{"compound": "MnCoB (manganese cobalt boride)", "space_group": "Pnma, No. 62", "method": "PBEsol", "energy of formation [eV/atom]": -0.36}
{"compound": "BaFe₁₂O₁₉ (BaM)", "space_group": "P6₃/mmc, No. 194", "method": "r2SCAN+U", "bulk modulus [GPa]": 182}
{"compound": "Ba₂Si(BF₄)₂F₆", "space_group": "P1, No. 1", "method": "r2SCAN", "shear modulus [GPa]": 17, "Young's modulus [GPa]": 44}
{"compound": "MnFeCo2", "space_group": "Fm-3m", "method": "OFR2", "largest atomic moment [μB]": 2.97, "magnetisation [T]": 2.32, "size of the spin polarisation at Fermi level [%]": 77, "lead of parallel spins over the best other order [meV per magnetic atom]": 207}